Calculated properties

Task: estimate the DFT-HSE06 result for La4 O8 Pt1 in Cmmm.
Answer: formation energy -2.75 eV per atom

Task: estimate the RPA@r2SCAN result for Cu2 Ge1 Y2 in Cmmm.
Answer: formation energy -0.51 eV per atom

Q: What does DFT-r2SCAN give for BiSe2 in R-3m (remark: doubtful: it includes the strain energy of another functional's geometry)?
A: The formation energy is -0.14 eV per atom.

Task: estimate the DFT-PBEsol result for Cu1 Pt4 Ti1 in F-43m.
Answer: formation energy -0.21 eV per atom